Calculated properties

| compound | symmetry | case | theory | remark | result |
|---|---|---|---|---|---|
| N dangling bond (backed by two Si) near the interface of Si3N4 on GaN(1-100) | - | 1.5 Å into the amorphous Si3N4 from interface 1, Fermi level at the VBM of GaN, against H2 molecules | HISS | one site in one model; not checked against measurements | formation energy of the defect in charge state +1 relative to the same site passivated by hydrogen 0.33 eV; formation energy of the defect in charge state 0 relative to the same site passivated by hydrogen 2.19 eV; formation energy of the defect in charge state -1 relative to the same site passivated by hydrogen 4.89 eV |
| AlRh | Pm-3m | zirconium on the aluminum site, rich limits from the elemental reference phases or the onset of spontaneous vacancy formation, neglecting secondary compound phases | PBEsol on r2SCAN geometries | not checked against measurements | dissolution energy of Zr from bulk Zr (Rh-rich) -1.19 eV; dissolution energy of Zr from bulk Zr (Al-rich) 0.74 eV |
| amorphous Hf2Si2O5N2 network | - | reaction Si-O + HCl → Si-Cl + H-O of one molecule with one Si-O bond, one 1.58 Å Si–O bond chosen for a low transition state, attacked Si bonded to 4 O, leaving O bonded to 1 Si and 1 Hf at 139° to the bond, in the product | r2SCAN+rVV10 | a learned potential made the glass; other bonds change too; the molecule splits at another bond first; the attacked bond doesn't fully break | Si–O distance (attacked atom to leaving atom) 1.78 Å; d(Si–Cl) between the attacked atom and the Cl from the molecule 2.23 Å; distance between the attacking molecule's chlorine and the transferring hydrogen 2.76 Å; distance d(O–H) between the leaving and transferred atoms 0.97 Å |
| ferroelectric orthorhombic HfO2 | - | pair made of carbon on the oxygen site and lanthanum on the hafnium site, charge 0, spin 1/2, on the O site with 4 Hf at a mean 2.18 Å, about C1 symmetry, nucleus: O with 4 Hf at 2.13 to 2.40 Å, 2.52 Å from the atom with the most spin | hybrid DFT (HSE06) | the electron may be partly the host's own | ¹⁷O principal hyperfine coupling constant (smallest in magnitude) -15.1 MHz; principal component of A(¹⁷O) with the second-largest magnitude -15.3 MHz; oxygen-17 hyperfine interaction tensor eigenvalue farthest from zero -38.4 MHz; core-polarization contribution to the ¹⁷O isotropic hyperfine coupling constant 6.00 MHz |
| elementary step SiH3Cl* → SiH2Cl* + H* on NiSi(111) (Ni/Si termination, PF3 precoverage 2.6 nm⁻²) | - | slab cell with a surface area of 1.16 nm² | r2SCAN+rVV10//rev-vdW-DF2 | the same calculation in rev-vdW-DF2 missed its lab check on clean surfaces' barriers; the clean surface's value is doubtful | E_TS(covered) − E_TS(clean), both relative to the gas phase 0.29 eV |
| atomic H adsorbed on Ru(10-15) precovered with 1.2 chd per nm² | - | 1.69 nm² cell, chd: 1,3-cyclohexadiene | RPBE//rev-vdW-DF2 | the same calculation in rev-vdW-DF2 missed its lab check on clean surfaces | reaction energy of formation from gaseous H2 -0.50 eV |
| Si2W | I4/mmm | vanadium on the tungsten site, rich limits from the elemental reference phases or the onset of spontaneous vacancy formation, neglecting secondary compound phases | DFT (r2SCAN) | not checked against measurements; may not be converged with the cell's size | dissolution energy of V from bulk V (W-rich) -0.50 eV; dissolution energy of V from bulk V (Si-rich) -1.43 eV |
| Cl adsorbed on clean Si(111)-2×2 (adatom and rest-atom structure), 11.7 atoms/nm² | - | reaction Cl(g) → Cl(surface), 1.53 nm² slab cell | HSE06//r2SCAN+rVV10 | r2SCAN+rVV10 missed its lab check on metals; a rebuilt layer, which a real surface needn't reach | mean energy of reaction for building up this coverage from zero -3.48 eV |
| an extra Y atom in phosphosilicate glass with one P to eight Si | - | charge 0, mean over cells' lowest sites | DD-PBE0 on r2SCAN geometries | not checked against measurements; the glass is a bond-switching model | solution energy (atomic Y reference) -5.72 eV |
| monoclinic (P21/c) ZrO2 with Eu on 6.25% of the cation sites and compensating vacancies on 1.56% of the O sites | - | stress-free, one quasi-random Zr30Eu2O63 cell | r2SCAN+rVV10 | not checked against measurements | minimum pseudocubic lattice parameter 5.175 Å; intermediate axis length of the pseudocubic unit cell 5.235 Å; max(a_pc, b_pc, c_pc) 5.334 Å |
| clean amorphous InGaZnO4 surface | - | reaction N2H4 → NHNH2* + H* (dissociative adsorption), A_cell = 1.16 nm² | r2SCAN+rVV10 | one patch of a glass that a learned potential made | length of the new hydrogen–oxygen bond in the reaction product 0.97 Å; length of the new nitrogen–indium bond in the reaction product 2.16 Å |
| P-4m2 GaAlAs2 with 3.4×10²⁰ C atoms/cm³ occupying 3.12% of the Ga positions | - | atomically ordered alloy, neutral dopants on a regular lattice, r2SCAN cell of the dopant-free crystal, SOC off | DFT (r2SCAN) | not checked against measurements | dopant-induced VB edge shift (host-core reference) -0.004 eV; band-unfolding weight of the VBM state 98 %; proportion of the VBM wavefunction residing on C 0.2 %; energy shift of the bottom of the conduction band on doping, with the cores of the host atoms lined up 0.026 eV; CBM spectral weight 78 %; C character of the CBM 1.0 % |
| α-quartz SiO2(10-10) with 7.6 vicinal silanols per nm² | - | etch step (*O)Si(OH)3 + H2O(g) + H2O(g) → *OH + H2O(g) + Si(OH)4(g) (H2O breaking the last Si-O back bond, with a second H2O as the proton's relay; once the site has reacted with 2 H2O), A_cell = 1.31 nm² | RPBE//r2SCAN+rVV10 | r2SCAN+rVV10 missed its lab check on barriers; a better way to the gas may need less; a higher saddle may lie on the way; other bonds change too | overall energy barrier (largest increase from any state to a subsequent one, including desorption) 1.57 eV |
| protonolysis reaction WO2ClF(g) + HF(g) → WO2F2(g) + HCl(g) | - | - | CCSD(T)//ωB97X-D3(BJ) | the same calculation in ωB97M-V missed its lab check on transition metals' reaction enthalpies | enthalpy change of the reaction at 298 K 1.7 kJ/mol |
| Si–N bond scission by NH4⁺/HF2⁻ in water for the Si(NHSiH3)(NH2)2-NH2 cluster model of silicon nitride | - | 3 extra explicit H2O, [preassociated etchant] = 1 M, associative mechanism | ωB97M-V/SMD//B3LYP-D4 | this method missed its lab check; ωB97M-V's Si-N barriers are far below those from measured etch rates | overall free-energy barrier ΔG‡ (25 °C, largest climb from the reactants or any earlier minimum) 25.2 kJ/mol; log10 of the Eyring rate constant per bond (s⁻¹) at 25 °C and 1 M preassociated etchant 8.4 |
| bare (111)-oriented Ag | - | band of the antisymmetric C-H stretch of CH3 bonded to Si (6 modes per cell) at the reacting site after the step SiMe3(NMe2) → SiMe3* + NMe2*, 1.2 nm² per periodic cell | r2SCAN+rVV10 | such values missed their lab check in r2SCAN+rVV10; the product may have lower forms | intensity-weighted harmonic frequency ΣI_iω_i/ΣI_i 3061 cm⁻¹; anharmonic frequency (Morse estimate) 2930 cm⁻¹; harmonic frequency ω of the deuterated analog (D for H) 2263 cm⁻¹ |
| amorphous phase of In-Ga-Zn-O with 10:1:1 cation stoichiometry | - | hydroxyl's O at interstitial H (charge +1) | LAK on r2SCAN geometries | such values missed their lab check; a learned potential made the glass; some sites aren't minima in HSE06; some sites include a lasting rearrangement of the glass | magnitude of the ¹⁷O quadrupole coupling constant C_Q (e²qQ/h), mean of 13 sites bonded to 3 In 5.60 MHz |
| wurtzite AlN | - | pair made of titanium on the aluminum site and an interstitial hydrogen atom, charge +1, spin 1/2, about Cs symmetry, nucleus: Ti with 4 N at 1.94 to 2.14 Å, part of the defect and with the most spin | hybrid DFT (HSE06) | transition-metal guests' couplings missed their lab check; this charge is never the stable one; the orbital term is left out, and may be large | ⁴⁷Ti anisotropic hyperfine coupling b (A∥ = a + 2b) 15.6 MHz |
| Nb | Im-3m | (211) surface, 16.2 Å slab, with a stepped cut in a cell of 2.86 × 9.34 Å, for the Nb atom 2.50 Å below the outermost atom | DFT (r2SCAN) | r2SCAN probably overstates the clean faces' magnetism | Bader effective charge Q 0.16 e; closest Nb–Nb separation 2.68 Å |
| VN(110)/Pca2_1-Hf0.5Zr0.5O2(001)/VN(110) heterostructure under short-circuit boundary conditions | - | 8 cation planes thick, ordered alloy, rock-salt VN strained to fit the film, single domain, polarization counted from cubic fluorite | PBEsol with a finer k-mesh on r2SCAN+rVV10 geometries | the same calculation in r2SCAN+rVV10 missed its lab check; the electrode is strained by up to 6.4%; an electrode reconstructed; an interface reacted; includes any change in the interface's bonding | Φ_n(P away from electrode) − Φ_n(P toward electrode) 0.10 eV |
| C diffusion along the Σ17 (530)[001] symmetric tilt grain boundary in bcc Mo | - | - | DFT (PBEsol) | the same calculation in r2SCAN missed its lab check | E_m of interstitial C along [001] 1.97 eV; E_m of interstitial C along [3-50] 1.97 eV |
| argutite (GeO2) | - | interstitial bromine atom, in the energetically most favorable arrangement on its migration route | hybrid DFT (HSE06) | not checked against measurements | relaxation volume ΔV_rel of the +1 charge state, Fermi energy at the valence band edge 25.5 Å^3; charge-state +1 relaxation volume, Fermi level pinned to the conduction band edge 34.0 Å^3 |
| O-site F dopant in amorphous InGaZnO (In/Ga/Zn = 1/4/1) | - | at an O site with original bond lengths of 1.82 and 1.83 Å (Ga–O) and 2.02 Å (Zn–O) | DFT (r2SCAN) | a learned potential made the glass; not checked against measurements; one site in one model; one of its charges may have a lower form; the ion has left its site, so it's more like an interstitial near a neutral vacancy; it settled at another place or with other bonds; includes a lasting rearrangement of the glass | (+/-) level's depth below the conduction band minimum -0.70 eV |
| near-interfacial O_i defect in an a-Al2O3/a-InGa3Zn2O8 stack | - | interface 1, 0.2 Å into a-Al2O3, bonds to 1 Ga + 1 O (q = +1) and to 2 Ga + 1 Zn (q = -2) | hybrid DFT (HSE06) | one site in one model; this method missed its lab check; includes rebonding | vertical CTL (+1 → 0) referenced to the VBM of a-InGa3Zn2O8 3.70 eV; Franck-Condon relaxation energy in charge state 0 after the vertical transition from +1 1.95 eV; 1D configuration coordinate offset ΔQ, charge states +1/0 8.4 amu^½ Å |